Computed values

Crystal, Space group, Theory, Remark, Result, observed
Cs2LiAuI6, I4/mmm, r2SCAN+rVV10, -, formation enthalpy -1.00 eV/atom, -
Li2WCl6, C2/m, r2SCAN+rVV10, -, cell volume per atom 22.1 Å3/atom, -
MgMn4ZnAs4, I-42m, r2SCAN+rVV10, -, ferromagnetic stabilization energy relative to the lowest competing magnetic order -456 meV per magnetic atom, -
FeAl3O6, Pna2_1, r2SCAN+U, -, cell volume per atom 9.4 Å3/atom, -
Cs2K2NiO4, Pmmn, r2SCAN, the magnetic order is undecided, site magnetic moment (max.) 1.96 μ_B; magnetization 0.24 T; ferromagnetic stabilization energy relative to the lowest competing magnetic order 0.7 meV per magnetic atom, -
CuFeS2, I-42d, r2SCAN, -, formation enthalpy -0.54 eV/atom, formation enthalpy -45.5 kcal/mol (298 K)
KCuCr2O8, C2/m, r2SCAN+U, the magnetic order is undecided, total magnetic moment per atom 0.17 μB per atom, -
Tl2Al4Te9, P-1, HSE06, -, calculated band gap Eg 1.57 eV, -